Computed values

harmonic transition-state theory on r2SCAN+rVV10//rev-vdW-DF2 run on the reaction Rh(acac)3* → Rh(CH3C(O)CHC(CH2)O)(acac)2* + H* on Rh(211) precovered with 11.2 B per nm², 1.78 nm² cell, acac: acetylacetonate (remark: the same calculation in rev-vdW-DF2 missed its lab check on clean surfaces' barriers; the surface itself rearranges; the slab's lower magnetic state isn't used; may be too fast, as any rise to the separated fragments isn't counted) finished: log10 of the forward rate constant in s⁻¹ (200 °C) = 5.1, log10 of the forward rate constant in s⁻¹ (300 °C) = 6.4, log10 of the forward rate constant in s⁻¹ (400 °C) = 7.3
harmonic transition-state theory on rev-vdW-DF2 run on *CHCHCCH + *O → *CHCCHC + *OH on Ir(100) (remark: this method missed its lab check on barriers) finished: log10 of the forward rate constant in s⁻¹ (200 °C, per site at unit coverages) = 3.1, log10 of the forward rate constant in s⁻¹ (300 °C, per site at unit coverages) = 4.8, log10 of the forward rate constant in s⁻¹ (400 °C, per site at unit coverages) = 6.0, log10 of the backward rate constant in s⁻¹ (300 °C, per site at unit coverages) = 6.0